r2SCAN meta-GGA gives the (112) surface of TaW7 (P4/mmm) a γ_surf of 3.49 J/m^2.
r2SCAN meta-GGA predicts that LaPb6Th (P4/mmm) has a calculated band gap of 0.00 eV.
DD-RSH-CAM with spin-orbit coupling gives O4SbY (P-1) a calculated DD-RSH-CAM direct–fundamental gap difference Eg,dir − Eg of 0.08 eV.
DFT (PBEsol) gives As2O6Sr (P-31m) a density ρ of 4.93 g cm⁻³ and an energy above the convex hull of competing phases of -124 meV/atom.
r2SCAN+rVV10 predicts that Bi3SbTe6 (R-3m) has a heat of formation of -0.24 eV atom⁻¹.
r2SCAN meta-GGA gives Sc6In2O (Fm-3m) a shear modulus of 43 GPa and a tensile modulus of 110 GPa.
r2SCAN meta-GGA predicts that Co2Hf3Si3 (Cmcm) (remark: the magnetic order is undecided) has a largest atom-resolved magnetic moment of 0.68 μ_B, a magnetic polarization J of 0.13 T, an absolute value of the spin polarization at EF of 24 % and an energetic preference for ferromagnetism over the lowest-lying alternative ordering of 0.0 meV per magnetic atom.
Boltzmann equation in r2SCAN+D4 predicts that aluminum monoselenide (R3m) has a fraction of the phonon thermal conductivity carried by interband tunneling at 300 K (r2SCAN BTE) of 0.12 %, an average κ_lat (r2SCAN+vdW, 300 K) of 25.1 W m⁻¹ K⁻¹, an average phonon broadening relative to mode frequency at 300 K from the BTE with the r2SCAN functional of 0.61 %, a lattice thermal conductivity along the least conductive direction at 300 K (BTE, r2SCAN) of 1.73 W m⁻¹ K⁻¹ and a max/min LTC anisotropy at 300 K (DFT-r2SCAN + BTE) of 21.30.
r2SCAN+rVV10 gives MnSn4(112) (I4/mmm) a γ_surf of 0.73 J/m^2.
r2SCAN meta-GGA predicts that La2MgIn8 (P4/mmm) has a shear modulus of 25 GPa and a tensile modulus of 64 GPa.
r2SCAN meta-GGA predicts that the (121) surface of CuInSiS4 (I-4) (remark: may be polar) has a γ_surf of 0.49 J/m^2.
HSE06 hybrid DFT predicts that MgO4Te (Pbcn) (temperature: 300) has a HSE06 BTE lattice thermal conductivity κL in the best-conducting direction at 300 K of 9.09 W m⁻¹ K⁻¹, an orientation-averaged phonon thermal conductivity at 300 K excluding phonon-isotope scattering (BTE with the HSE06 hybrid functional) of 7.00 W m⁻¹ K⁻¹, a relative contribution of four-phonon processes to the scattering of heat-carrying modes at 300 K, from the Boltzmann transport equation with HSE06 of 3.1 %, a mean free path above which phonons carry half of the heat at 300 K (Boltzmann transport, HSE06) of 40.1 nm, an a-axis lattice thermal conductivity at 300 K (BTE, HSE06) of 6.03 W m⁻¹ K⁻¹ and a κL along b at 300 K (BTE, HSE06) of 5.52 W m⁻¹ K⁻¹.
r2SCAN+rVV10 predicts that Ca3Bi4 (Cmcm) has a density ρ of 7.11 g cm⁻³, an energy above the convex hull of competing phases of 48 meV/atom, a cohesive energy (E_coh) of 3.17 eV atom⁻¹ and a DOS at EF of 0.38 per eV per atom.
r2SCAN+rVV10 gives BeHg2Te3 (Cc) a heat of formation of -0.25 eV atom⁻¹.
HSE06 hybrid DFT predicts that Mn2Nb2O9Zn2 (P-3c1) has a calculated band gap of 3.02 eV.
r2SCAN meta-GGA predicts that SrGa2B2O7 (Cmcm) has a compression modulus of 92 GPa.
r2SCAN meta-GGA predicts that Mg2TiZr2 (I4/mmm) has a heat of formation of -0.01 eV atom⁻¹.
r2SCAN+rVV10 gives Cd2HgSe3 (Cc) a density ρ of 6.41 g cm⁻³, an energy above the convex hull of competing phases of 12 meV/atom and a cohesive energy (E_coh) of 2.47 eV atom⁻¹.
Meep, on r2SCAN+U predicts that Ba2NiO6U (Fm-3m) (gap: own, wavelength: 193, period: 100, width: 30, height: 150) has an extinction ratio of the wire-grid polarizer at 193 nm of 15.3 dB and a wire-grid pass-axis transmission (193 nm) of 44 %.
r2SCAN meta-GGA predicts that BiCa2O6V (Cmc2_1) has a cell volume per atom of 14.7 Å³/atom.
r2SCAN, for the best-conducting or the mean polarisation gives In4Mg5Pd2 (P2_1/c) an energy of the lowest-lying plasmon mode for the most conducting or the mean polarization of 11.51 eV.
HSE06 hybrid DFT predicts that Mg7N6Si (Ibam) has a cell volume per atom of 11.3 Å³/atom.
r2SCAN+rVV10 predicts that Sc3SbTe2 (R-3m) has a density ρ of 5.60 g cm⁻³, an energy above the convex hull of competing phases of 1 meV/atom, a cohesive energy (E_coh) of 4.72 eV atom⁻¹ and a DOS at EF of 0.50 per eV per atom.
r2SCAN meta-GGA predicts that Ba2O6SnTi (Fm-3m) has a total magnetic moment per atom of 0.00 Bohr magnetons per atom.